Formula	Symmetry	System	Functional	Remark	Result
Sc$_{5}$SiS$_{4}$	I4/m	$\mathrm{Al_{Si}}$, 1 in 4	r2SCAN meta-GGA	-	near-Fermi-level density of states (DOS, window half-width ≈ 0.4 eV) 0.404 states/eV per atom
La$_{2}$Cu$_{2}$O$_{5}$	Pbam	$\mathrm{Se_{Cu}}$, 1 in 8	DFT (PBEsol)	-	near-Fermi-level density of states (DOS, window half-width ≈ 0.4 eV) 0.196 states/eV per atom
A15 Cr$_{3}$Rh	-	-	MS1	-	near-Fermi-level density of states (DOS, window half-width ≈ 0.4 eV) 1.344 states/eV per atom
TiHf$_{5}$Zr$_{3}$	P$\bar{6}$2m	-	DFT (PBEsol)	-	near-Fermi-level density of states (DOS, window half-width ≈ 0.4 eV) 1.004 states/eV per atom; alloy formation enthalpy from the P6/mmm parent compounds TiZr$_{8}$ and TiHf$_{8}$ -14.61 meV/atom
TiNi$_{2}$Te$_{3}$	P2$_{1}$/m	-	r2SCAN+rVV10+SOC	-	near-Fermi-level density of states (DOS, window half-width ≈ 0.4 eV) 0.758 states/eV per atom
Cu2Ru10Ir15Co9	P3	far pair	DFT (PBEsol)	-	near-Fermi-level density of states (DOS, window half-width ≈ 0.4 eV) 1.099 states/eV per atom; spin polarization near the Fermi level -3.38 %; total magnetization of the cell 11.79 μ_B; maximum atom-resolved spin moment 1.415 μ_B; binding energy E$_{b}$ of the defect pair (negative for attraction) 0.024 eV
Mg3Ni5O8	R-3m	-	DFT (PBEsol)	not the ground state; doubtful	near-Fermi-level density of states (DOS, window half-width ≈ 0.4 eV) 0.095 states/eV per atom; spin polarization near the Fermi level -38.52 %; maximum atom-resolved spin moment 1.559 μ_B
Ni6SiS2	I4mm	Ga substituting for Si, 1 in 4	r2SCAN+SOC	-	near-Fermi-level density of states (DOS, window half-width ≈ 0.4 eV) 0.603 states/eV per atom
ZrTaMo14	Cmmm	-	DFT (PBEsol)	-	near-Fermi-level density of states (DOS, window half-width ≈ 0.4 eV) 0.562 states/eV per atom
FeOs$_{2}$RuAl$_{8}$	Pm	-	rMGGAC	-	near-Fermi-level density of states (DOS, window half-width ≈ 0.4 eV) 0.281 states/eV per atom; spin polarization near the Fermi level 9.11 %; maximum atom-resolved spin moment 1.922 μ_B
InGa$_{4}$PSb$_{4}$	R3m	-	DFT (PBEsol)	doubtful: it relaxed to a cell whose proportions differ from the given one's by over 8%	near-Fermi-level density of states (DOS, window half-width ≈ 0.4 eV) 0.080 states/eV per atom
Ta$_{6}$CoSn$_{2}$	P31m	-	r2SCAN+SOC	-	near-Fermi-level density of states (DOS, window half-width ≈ 0.4 eV) 0.565 states/eV per atom
rock-salt ZrN	-	$\mathrm{O_{N}}$, 1 in 27	DFT (PBEsol)	-	near-Fermi-level density of states (DOS, window half-width ≈ 0.4 eV) 0.325 states/eV per atom
Heusler NbRu$_{2}$Al	-	$\mathrm{Si_{Al}}$, 1 in 8	r2SCAN-L	-	near-Fermi-level density of states (DOS, window half-width ≈ 0.4 eV) 0.315 states/eV per atom
Ca$_{4}$PtBiO	I4mm	neutral $\mathrm{Va_{Bi}}$, 35-atom cell	DFT (PBEsol)	-	near-Fermi-level density of states (DOS, window half-width ≈ 0.4 eV) 0.374 states/eV per atom
CaRhFeAsP	C2	-	DFT (PBEsol)	-	near-Fermi-level density of states (DOS, window half-width ≈ 0.4 eV) 0.586 states/eV per atom; alloy formation enthalpy from the I$\bar{4}$m2 parent compounds CaRhFeP$_{2}$ and CaRhFeAs$_{2}$ -1.400 meV/atom